Simulation summary

compound  symmetry  method  E_f [eV/atom]
As2Te2Se  R-3m  r2SCAN+rVV10  0.0
Be16Si16As16P15N  P1  r2SCANh  -0.4
L12 Mn3Ge  Pm-3m  DFT-r2SCAN  -0.1
NaTlBaO3  C2/c  DFT-r2SCAN  -1.7